Simulation summary

| crystal | space group | system | lab value | method | remark | result |
|---|---|---|---|---|---|---|
| Rb2CuTaTe4 | Fddd | - | - | r²SCAN+rVV10 | - | magnetic moment per atom 0.0 μB/atom |
| MnP-type PtSi(011) | - | - | - | RPBE | - | RPBE ΔE_ads(*H) -0.62 eV |
| Ba3ZnB5O14P | Pmn2_1, No. 31 | - | - | HSE06 | - | calculated direct band gap 6.92 eV |
| InWTi2 | Fm-3m, No. 225 | - | - | r²SCAN+rVV10 | - | formation energy -0.1 eV per atom |
| InNi2Ti2 | P4_2/mnm, No. 136 | - | - | r2SCAN | - | magnetic moment per atom 0.0 μB/atom |
| Zn2Rh3La | P6/mmm, No. 191 | - | - | r2SCAN | - | B_0 146 GPa |
| TcU2 | Cmmm, No. 65 | - | - | r2SCAN | - | magnetic moment per atom 0.1 μB/atom |
| BiGa2P | I-42d, No. 122 | - | - | r2SCAN | - | shear modulus 39 GPa; Young's modulus 96 GPa |
| PaCuF6 | R-3, No. 148 | - | - | HSE06 | - | calculated band-gap energy 1.6 eV |
| Ag6SrO4(010) | Pnna, No. 52 | - | - | r2SCAN | - | γ_surf 0.9 J/m² |
| ZnBaO2 | P3_121, No. 152 | - | - | DD-r²SCANH with spin-orbit coupling | - | calculated band-gap energy 5.0 eV |
| low-temperature argyrodite GaAg9Se6 | - | - | - | r²SCAN+rVV10 | - | shear modulus 13 GPa; Young's modulus 37 GPa |
| BeCd3Te4 | I-42m, No. 121 | - | - | r2SCAN | - | magnetic moment per atom 0.0 μB/atom |
| GdHg2Sn | Fm-3m | - | - | r2SCAN | - | maximum local moment m_max 7.10 Bohr magnetons; volume magnetization μ_0M 0.00 T; absolute DOS spin polarization at E_F 0.00 %; energy change from FM to the most stable non-FM ordering -8 meV per magnetic atom |
| BiInLi2(211) | Fm-3m, No. 225 | - | - | r²SCAN+rVV10 | perhaps lowered by a distortion | γ_surf 0.5 J/m² |
| InCu5La | Pnnm, No. 58 | - | - | r2SCAN | - | V/N 16 Å³ per atom |
| SnAg8As7Se16 | P-1, No. 2 | - | - | r²SCANh | - | V/N 23 Å³ per atom |
| HfMoAl | Imma | (211) surface | - | r2SCAN | - | WF 4.0 eV |
| WVTa(111) | P4/nmm, No. 129 | - | - | r2SCAN | - | γ_surf 3.0 J/m² |
| CsCl-type TlI(110) | - | - | TlI (Cmcm): ionisation energy 5.6 eV (photoelectric emission) | r²SCAN+rVV10 | - | IP 5.7 eV |
| TiRh4Be3 | P4/mmm | (111) surface | - | r2SCAN | - | γ_surf 2.6 J/m² |
| NiFe3(111) | Cmmm, No. 65 | - | - | r2SCAN | - | WF 4.5 eV |
| HfCa2F8 | C2/m, No. 12 | - | - | r²SCAN+rVV10 | - | formation energy -4.2 eV per atom |
| Al5CuW2 | P4/mmm, No. 123 | - | - | r2SCAN | - | magnetic moment per atom 0.0 μB/atom |